| Crystal | Space group | Functional | Result |
|---|---|---|---|
| Rb₄LiPu₃O₁₂ | No. 87 | r2SCAN+U | mean Bader charge (Rb) 0.86 e; mean Bader charge (Li) 0.94 e; mean Bader charge (Pu) 2.71 e; mean Bader charge (O) -1.04 e |
| CaLa₈Co₄ | No. 12 | r²SCAN | field gradient Vzz (Ca) -0.96 ×10²¹ V/m²; field gradient's asymmetry (Ca) 0.10; quadrupole coupling size (Ca) 0.948 MHz; highest NQR line (Ca) 0.203 MHz |